According to r2SCAN+D3(BJ)-ATM, RbNaCdO2 (C2/c) has a conduction-band effective mass of 0.34 m₀.